Formula	Space group	Case	Functional	Result
cubic GaLiNbRh	F-43m	-	PET-OMat-S (machine-learned potential)	lowest optical phonon at the zone centre (negative if imaginary) 186.4 cm⁻¹
CsAgI2	P4/nmm	-	DFT (PBEsol)	lowest optical phonon at the zone centre (negative if imaginary) 17.91 cm⁻¹; mean electronic relative permittivity 4.301; long-wavelength refractive index (mean over directions) 2.074
rhombohedral MgSe2Te3Zn4	R3m	-	hybrid DFT (HSE06)	lowest optical phonon at the zone centre (negative if imaginary) 29.44 cm⁻¹
hexagonal AlIrTi	P-62m	-	DFT (PBEsol)	lowest optical phonon at the zone centre (negative if imaginary) 84.48 cm⁻¹
monoclinic BrClH2K4	P2/m	6 GPa	DFT (PBEsol)	lowest optical phonon at the zone centre (negative if imaginary) 46.65 cm⁻¹
Zn3Cd2In2S8	F222	-3.6% biaxial strain in the (001) plane, other dimensions held	DFT (PBEsol)	lowest optical phonon at the zone centre (negative if imaginary) 33.63 cm⁻¹
orthorhombic MgTi2O5 (magnesium dititanate)	Cmcm	-	PET-OMat-S (machine-learned potential)	lowest optical phonon at the zone centre (negative if imaginary) 84.50 cm⁻¹
tetragonal ordered In0.5Ga0.5Te	I4/mcm	under uniaxial strain of -1.5% in the [100] direction, other dimensions fixed	BEEF-vdW	lowest optical phonon at the zone centre (negative if imaginary) -26.70 cm⁻¹
NaHS	I4/m	+2.4% biaxial strain in the (001) plane, other dimensions held	DFT (PBEsol)	lowest optical phonon at the zone centre (negative if imaginary) 33.36 cm⁻¹; mean electronic relative permittivity 3.637; long-wavelength refractive index (mean over directions) 1.907; birefringence (extraordinary less ordinary index) -0.113
monoclinic AlCdCuS3	Cm	-	DFT (r2SCAN)	lowest optical phonon at the zone centre (negative if imaginary) 59.79 cm⁻¹; mean lattice thermal conductivity at 300 K 5.909 W/(m K); mean lattice thermal conductivity at 300 K with a single isotope of each element 5.979 W/(m K)
Li2LaAlO4	I-42m	+2.4% biaxial strain in the (110) plane, other dimensions held	DFT (PBEsol)	lowest optical phonon at the zone centre (negative if imaginary) 146.7 cm⁻¹; mean electronic relative permittivity 3.831; long-wavelength refractive index (mean over directions) 1.957
rhombohedral Cl2Mg2S	R-3m	-	r2SCAN+D3(BJ)	lowest optical phonon at the zone centre (negative if imaginary) 100.6 cm⁻¹; mean lattice thermal conductivity at 300 K 6.253 W/(m K); lattice thermal conductivity across the c axis at 300 K 8.811 W/(m K); mean lattice thermal conductivity at 300 K with a single isotope of each element 6.395 W/(m K)
rhombohedral ordered HgSe0.4Te0.6	R3m	uniaxial [1-100] strain of +0.75%	Stillinger-Weber (force field)	lowest optical phonon at the zone centre (negative if imaginary) 22.54 cm⁻¹
trigonal As2BiY3	P-3m1	+1.6% (0001) biaxial strain, out-of-plane dimension fixed	hybrid DFT (HSE06)	lowest optical phonon at the zone centre (negative if imaginary) 79.33 cm⁻¹
PdP2O6	Pmna	-	hybrid DFT (HSE06)	lowest optical phonon at the zone centre (negative if imaginary) 39.37 cm⁻¹
orthorhombic Ga2GeSnSr3	Imm2	-	DFT (r2SCAN)	lowest optical phonon at the zone centre (negative if imaginary) 54.36 cm⁻¹